Calculated properties

Formula; Space group; Case; Functional; Remark; Result; observed
ordered In₀.₅Ga₀.₂₅Al₀.₂₅N (11-20); P3m1, trigonal; film 5.1 angstroms in thickness; DFT (PBE); -; electron affinity 4.57 eV; -
YSeH; P-6m2, hexagonal; substitutional Sb impurity at the Se site, 1-in-8 replacement; DFT (PBEsol); doubtful: the moment doesn't fit the electron count, so bands are partly filled on this k-mesh; "calculated widest gap near the Fermi level 1.347 eV; calculated gap between filled and empty levels 0.000 eV"; -
BiSbTe₃; -; substitutional Sn impurity at the Sb site in a sheet, 1-in-4 replacement; HSE06 hybrid DFT; doubtful: a missing or small moment may come from starting with too little spin, or none; "net spin moment of the cell 0.000 μB; largest spin moment on one atom 0.000 μB"; -
β-ruthenium tetraphosphide; -; -; DFT-LDA; -; "calculated widest gap near the Fermi level 1.062 eV; calculated gap between filled and empty levels 1.062 eV"; band gap 0.64 eV (h, triclinic, powder, 400 to 550 K, thermal gap, twice the resistivity activation energy, resistivity vs temperature)
Ca3Au; Pnma; (100) surface, 7.8 Å film; DFT (PBEsol); -; surface energy 0.58 J/m²; -
ordered ZnSe₀.₅Te₀.₅; R3m, rhombohedral; substitutional I impurity at the Se site, 1-in-7 replacement; r2SCAN meta-GGA; -; "lattice constant a 4.224 Å; lattice constant c 20.56 Å; mean distance from the doped site to its 4 nearest neighbours 2.881 Å; change in volume per atom 3.383 %"; -
lime (CaO); -; (110) facet, film 6.8 angstroms in thickness; rigid-ion Morse (force field); -; surface energy 1.47 J/m²; CaO (Fm-3m): mean surface energy 1.31 J/m² (heat of solution)
Zr₄CN₃; C2/m, monoclinic; -; DFT (PBE); -; density of states within about 0.2 eV of the Fermi level 0.277 states/eV per atom; -
ordered Cd₀.₅Mg₀.₅Cl₂; C2/m, monoclinic; 2D sheet, 2 monolayers; PET-OMAD-S+D3(BJ) (machine-learned potential); -; cleavage energy 0.29 J/m²; -
GeSi₁₃; R3m, rhombohedral; neutral missing Si atom (site 6 of 13), Si-rich environment, 42 atoms per supercell; DFT-LDA; doubtful: it includes the strain energy of another functional's geometry; formation energy 3.91 eV; -
ordered ZnS₀.₆Se₀.₄ (100); C2, monoclinic; film 8.6 angstroms in thickness; DFT (PBEsol); -; ionization potential 5.71 eV; -
α-LiErO₂ (001); -; film 7.8 angstroms in thickness; DFT (PBE); -; ionization potential 3.99 eV; -